Simulation summary

Compound, Space group, System, Functional, Effective mass of electrons [m_e]
C4H3OsO4P, Cc, -, r2SCAN+rVV10, 3.38
C₂H₄N₂O₂, "P2₁/c, No. 14", at a pressure of 3 GPa, DFT-LDA, 1.24
CdMg₄S₃Te₂, "Imm2, No. 44", -, optB88-vdW, 0.21
InGeS₃, "C2/m, No. 12", at a pressure of 1 GPa, r2SCAN+D3(BJ), 0.31